Within r2SCAN, NbCuSe2 [P63mc] is found to have a N(E) within ~0.2 eV of E_F of 0.052 states/eV per atom. The (001) surface of Ti4MoC4 [I4/m] (8.6 Å film) was studied in HSEsol+SOC, where its N(E) within ~0.2 eV of E_F equals 0.188 states/eV per atom. The (110) surface of Ru2PtNiAl4 [P4/mmm, #123] (6.4-Å-thick slab) was studied in PBEsol, where its N(E) within ~0.2 eV of E_F equals 0.469 states/eV per atom. The (010) surface of PdNiSn4 [P2_1/c, #14] (7.0-Å-thick slab) was studied in HSE03 (remark: doubtful: the cells may differ in a second way, such as a distortion that only some of them made, so their differences needn't come from the stated change), where its N(E) within ~0.2 eV of E_F equals 0.224 states/eV per atom. Within r2SCAN, a (110)-oriented film of La5ScZn4 (approximately 8 Å thick, with Cd on the outermost Zn sites) is found to have a N(E) within ~0.2 eV of E_F of 1.069 states/eV per atom. The (100) surface of TaGeSb [P4/nmm, #129] (11.1-Å-thick slab) was studied in LDA, where its N(E) within ~0.2 eV of E_F equals 0.592 states/eV per atom. The (010) surface of Fe2Pt3Al [Cmmm, #65] (5.8-Å-thick slab) was studied in rVV10+SOC, where its N(E) within ~0.2 eV of E_F equals 0.766 states/eV per atom, its largest on-site spin moment equals 3.047 μB and its maximum absolute m_orb over all atomic sites equals 0.076 μB. Within PBEsol, the (10-11) surface of BaCu4P2 [R-3m, #166] (3.4-Å-thick slab) is found to have a N(E) within ~0.2 eV of E_F of 0.412 states/eV per atom. Within PBEsol, the (10-10) surface of WCo4Al [P-3m1, #164] (4.0-Å-thick slab) is found to have a N(E) within ~0.2 eV of E_F of 1.370 states/eV per atom, a spin polarisation of the electronic states near the Fermi level of -37.14 % and a largest on-site spin moment of 1.305 μB. Within LDA, the (10-10) surface of AgAl5 [P-3m1, #164] (12.4-Å-thick slab) is found to have a N(E) within ~0.2 eV of E_F of 0.387 states/eV per atom. Within HSE06, the (10-10) surface of MgHfAs2 [R-3m, #166] (6.6-Å-thick slab) is found to have a N(E) within ~0.2 eV of E_F of 0.312 states/eV per atom. B2 VRu [Pm-3m, #221] was studied in BLYP, where its N(E) within ~0.2 eV of E_F equals 1.739 states/eV per atom and its mean Fermi velocity ⟨v_F⟩ equals 2.988 10⁵ m/s. NiGe [P4/nmm, #129] was studied in OFR2, where its N(E) within ~0.2 eV of E_F equals 0.309 states/eV per atom and its mean Fermi velocity ⟨v_F⟩ equals 6.025 10⁵ m/s. The (110) surface of Sr2MgAg [P4/mmm, #123] (8.3-Å-thick slab) was studied in mBEEF (remark: doubtful), where its N(E) within ~0.2 eV of E_F equals 0.779 states/eV per atom. A 2D form of Ni3GaTe2 [P6_3/mmc, #194] (N = 4 layers) was studied in v2-sregTM, where its N(E) within ~0.2 eV of E_F equals 0.613 states/eV per atom. Within HSE06+D3(BJ), a 2D form of Ti3Te2 [I4/mmm, #139] (N = 3 layers) is found to have a N(E) within ~0.2 eV of E_F of 0.459 states/eV per atom. The (110) surface of Sc2Ni6Si [C2/m, #12] (8.6-Å-thick slab) was studied in BEEF-vdW, where its N(E) within ~0.2 eV of E_F equals 0.704 states/eV per atom. Within HSE06, the (100) surface of PtAuCuIn [I-4m2] (4.0 Å film) (remark: doubtful) is found to have a N(E) within ~0.2 eV of E_F of 0.247 states/eV per atom. The (100) surface of ScPd7Ga2 [I4/mmm, #139] (6.0-Å-thick slab) was studied in PBEsol, where its N(E) within ~0.2 eV of E_F equals 0.415 states/eV per atom. The (11-20) surface of Co3NiCu2 [P-6m2, #187] (6.2-Å-thick slab) was studied in HSE06 (remark: doubtful: the cells may be in different spin or electronic states, so their differences needn't come from the stated change), where its N(E) within ~0.2 eV of E_F equals 0.218 states/eV per atom and its spin polarisation of the electronic states near the Fermi level equals -3.69 %. Within BLYP, the (010) surface of K2N2F [C2/m, #12] (3.8-Å-thick slab) is found to have a N(E) within ~0.2 eV of E_F of 1.002 states/eV per atom. Sc4RhGa3 [P4/mmm] was studied in PBEsol, where its N(E) within ~0.2 eV of E_F equals 0.505 states/eV per atom, its VRH shear modulus G equals 39.39 GPa, its E_Hill equals 104.1 GPa, its C11 equals 121.4 GPa, its C12 equals 91.62 GPa and its C13 equals 83.39 GPa. Within PBEsol, the (010) surface of Au4Sn2Bi3 [C2/m, #12] (4.2-Å-thick slab) is found to have a N(E) within ~0.2 eV of E_F of 0.563 states/eV per atom. Within PBEsol, the (010) surface of EuIrSn2 [Cmcm, #63] (11.0-Å-thick slab) (remark: doubtful) is found to have a N(E) within ~0.2 eV of E_F of 1.344 states/eV per atom.